When orthorhombic CrAl6 (space group Cmcm) (wavelength: 633, thickness: 10) is calculated with r²SCAN, the ⟨σ_abs⟩/V over the 400–700 nm band for a small sphere in H₂O is 7.1 μm² per μm³, the ⟨σ_abs⟩/V over the 700–1350 nm band for a small sphere in H₂O is 3.27 μm² per μm³ and the ⟨ε2^inter⟩ (λ = 800–2500 nm) is 48.2.

When rhombohedral Y2Mn5Co12 (space group R3m) (wavelength: 633, thickness: 10) is calculated with r²SCAN, the ⟨σ_abs⟩/V over the 400–700 nm band for a small sphere in H₂O is 13.2 μm² per μm³, the ⟨σ_abs⟩/V over the 700–1350 nm band for a small sphere in H₂O is 5.0 μm² per μm³ and the ⟨ε2^inter⟩ (λ = 800–2500 nm) is 41.0.

When orthorhombic Co2CuGe2 (space group Pnma) (wavelength: 633, thickness: 10) is calculated with r²SCAN, the ⟨σ_abs⟩/V over the 400–700 nm band for a small sphere in H₂O is 15.5 μm² per μm³, the ⟨σ_abs⟩/V over the 700–1350 nm band for a small sphere in H₂O is 5.0 μm² per μm³ and the ⟨ε2^inter⟩ (λ = 800–2500 nm) is 41.0.

We ran r²SCAN+rVV10 on stannite Cu2ZnGeTe4 and found that its ⟨σ_abs⟩/V over the 400–700 nm band for a small sphere in H₂O is 7.5 μm² per μm³.

When monoclinic Cu2ZnGeTe3S (space group Cm) is calculated with r²SCAN+rVV10, the ⟨σ_abs⟩/V over the 400–700 nm band for a small sphere in H₂O is 7.2 μm² per μm³.

When Cu2ZnSnTe3Se (space group Cm) is calculated with r²SCAN+rVV10, the ⟨σ_abs⟩/V over the 400–700 nm band for a small sphere in H₂O is 7.5 μm² per μm³.

When monoclinic Sc3SbSe2 (space group C2/c) (wavelength: 633, thickness: 10) is calculated with PBEsol, the ⟨σ_abs⟩/V over the 400–700 nm band for a small sphere in H₂O is 16.4 μm² per μm³, the ⟨σ_abs⟩/V over the 700–1350 nm band for a small sphere in H₂O is 12.9 μm² per μm³ and the ⟨ε2^inter⟩ (λ = 800–2500 nm) is 9.5.

We ran r²SCAN on hexagonal Ta2V2AuC3 (space group P6_3/mmc) and found that its ⟨σ_abs⟩/V over the 400–700 nm band for a small sphere in H₂O is 13.1 μm² per μm³.

We ran r²SCAN on orthorhombic TiPdSi (space group Pnma) and found that its ⟨σ_abs⟩/V over the 400–700 nm band for a small sphere in H₂O is 15.0 μm² per μm³.

When orthorhombic CaMg4Ir (space group Pmma) (wavelength: 633, thickness: 10) is calculated with PBEsol, the ⟨σ_abs⟩/V over the 400–700 nm band for a small sphere in H₂O is 24.8 μm² per μm³, the ⟨σ_abs⟩/V over the 700–1350 nm band for a small sphere in H₂O is 4.7 μm² per μm³ and the ⟨ε2^inter⟩ (λ = 800–2500 nm) is 43.7.

When tetragonal Sc2Mo (space group I4/mmm) (wavelength: 633, thickness: 10) is calculated with PBEsol, the ⟨σ_abs⟩/V over the 400–700 nm band for a small sphere in H₂O is 14.6 μm² per μm³, the ⟨σ_abs⟩/V over the 700–1350 nm band for a small sphere in H₂O is 5.5 μm² per μm³ and the ⟨ε2^inter⟩ (λ = 800–2500 nm) is 34.9.